DFT results

Task: estimate the DFT (r2SCAN) result for palladium at the [1-10] tilt Σ3 (111) symmetric coincidence-site-lattice grain boundary in BCC Mo (replacing the most tightly squeezed molybdenum atom, one solute atom for every 0.69 nm²) (remark: this method missed its lab check).
Answer: E_seg relative to a substitutional site in bulk Mo (negative if bound) -1.15 eV